[Bi(C2H3O2)2(H2O)5]+ in water (distorted dodecahedral, singlet, ligand bound by 3 carboxyl O; ligand, in any protonation state: acetate) was studied in ωB97M-V/SMD//B3LYP-D4 with no outer waters, where its lowest Bi–O(carboxyl) Wiberg bond index equals 0.28, its highest Bi–O(carboxyl) Wiberg bond order equals 0.40, its smallest Wiberg bond order among the Bi–OH2 bonds equals 0.14 and its Bi–H₂O Wiberg bond order (highest value) equals 0.22.
Within TASK on r2SCAN+rVV10 geometries, a T-phase (P4mm) PbZr0.5Ti0.5O3 (001) layer between two grounded Ir (001) contacts (16 cation planes thick, ending in (Zr,Ti)O2 below and PbO above, ordered alloy, fcc Ir strained to fit the film, abrupt single-domain model, at the bottom electrode) (remark: the same calculation in r2SCAN+rVV10 missed its lab check; a band edge is near the Fermi level in r2SCAN+rVV10, so carriers may spill into the film; includes any change in the interface's bonding) is found to have a Φn(P away from electrode) − Φn(P toward electrode) of 1.11 eV.
Within RPBE at r2SCAN's lattice, Cl on C's site next to Mg on Si's site in 4H-SiC (P63mc) (4H polytype, charge 0, C1 symmetry, local vibrational mode: the only one, mostly of atoms other than the defect's Mg) (remark: may lie within the host's longitudinal optical band) is found to have an ω_harm of 959 cm-1.
A Ga atom (bonded to 4 O; 2.07 Å from the defect) at an O vacancy (charge +2; the missing O was bonded to 2 Ga and 1 Zn; nearest metals Ga at 2.0 Å, Ga at 2.1 Å, Zn at 2.5 Å, Ga at 3.3 Å and Ga at 3.4 Å) in amorphous Ga-Zn oxide (Ga:Zn = 1:1) was studied in LAK on r2SCAN geometries (remark: such values missed their lab check; a learned potential made the glass), where its ⁷¹Ga QCC (C_Q) equals -18.6 MHz.
Ni on Al's site in Ga7AlAs8 (F-43m) (an ordered alloy) was studied in r2SCAN with HSE06 band edges (remark: this method missed its lab check on levels), where its no-phonon line energy for electron trapping by the defect in charge state 0 equals 0.98 eV.
Within harmonic transition-state theory on optB88-vdW//rev-vdW-DF2, H loss from Si3H8* to give SiH3SiHSiH3* and H* on the Si-terminated (111) facet of NiSi2 already carrying 8.7 Cl adatoms per nm² (in-plane cell area 1.15 nm²) (remark: the same calculation in rev-vdW-DF2 missed its lab check on clean surfaces' barriers; the surface itself rearranges) is found to have a log10 of the forward rate coefficient in s⁻¹ at 200 °C of -7.4, a log10 of the forward rate coefficient in s⁻¹ at 300 °C of -4.1, a log10 of the forward rate coefficient in s⁻¹ at 400 °C of -1.7, a log10 of the reverse reaction rate per site in s⁻¹ at unit coverages and 300 °C of 5.5 and a log10(sr) at 300 °C, with sr the reactive sticking coefficient without blocking by the layer of -16.1.
a subsurface S interstitial in NiSi(010) (Ni/Si termination) (in the b < a < c setting, S surface density 1.7 atoms/nm², most stable site in the first 2.15 Å below the surface) was studied in RPBE on rescaled rev-vdW-DF2 geometries (remark: the same calculation in rev-vdW-DF2 missed its lab check on pure metals; metastable, as a structure with a displaced host atom lies over 1 eV lower), where its absorption energy (S referenced to gas-phase H2S − H2, negative = exothermic) equals 2.72 eV and its energy referenced to sulfur adsorbed on the surface equals 4.19 eV.
interstitial O in the near-interface region of the Al2O3/Al0.25Ga0.75N(0001) system (5.9 Å into the Al0.25Ga0.75N from interface 1, the Ga face, (0001), of Al0.25Ga0.75N against Al2O3, bonded to 1 Al + 3 Ga at charge +2, bonded to 1 Al + 2 Ga at charge -2) was studied in HSE06 (remark: one site in one model; a metastable level; includes a wider rearrangement of the stack; the defect moves or rebonds away from this site; this method missed its lab check; includes rebonding), where its optical (vertical) defect level for charge 0 → +1, referenced to the valence band edge of Al0.25Ga0.75N equals -0.27 eV, its lattice relaxation energy following the vertical 0 → +1 transition equals 1.85 eV and its mass-weighted distortion ΔQ (+1/0) equals 10.8 amu^½ Å.